Calculated properties

Hf3ZrN4O2 (Amm2) was studied in DFT (PBEsol) (remark: doubtful: it relaxed to a cell whose proportions differ from the given one's by over 8%), where its hole effective mass (harmonic mean over directions) equals 0.552 mₑ and its excess enthalpy over a mechanical mixture of I4/mmm Zr2N2O and I4/mmm Hf2N2O equals 1.019 meV/atom.